DFT results

## near-interfacial V_O in model 2 of an amorphous SiO2/InGaZnO4 bilayer, both layers amorphous, 1.2 Å into the amorphous InGaZnO4 from interface 1, total charge 0, reaction: the O vacancy + H2 → 2 H on its cations
r2SCAN+rVV10 + transition-state theory with a kT/h prefactor results
remark: one path at one site in one model; the products have a lower arrangement; not checked against measurements
log10 k_−1 (k_−1 in s⁻¹, reverse step, ZPE-corrected) at 125 °C: 3.8
log10 k_−1 (k_−1 in s⁻¹, reverse step, ZPE-corrected) at 400 °C: 7.7

## a shorted capacitor of tetragonal (P4mm) PbTiO3 (001) between Pt(001) electrodes, 17 cation planes thick, ending in TiO2, fcc Pt strained to fit the film, abrupt single-domain model, with Nb in place of all the outermost cations at its top interface, at the bottom electrode
RPBE on r2SCAN+rVV10 geometries results
remark: the same calculation in r2SCAN+rVV10 missed its lab check; includes any change in the interface's bonding
ferroelectric modulation of the electron barrier height (polarisation away from minus towards the electrode): 0.34 eV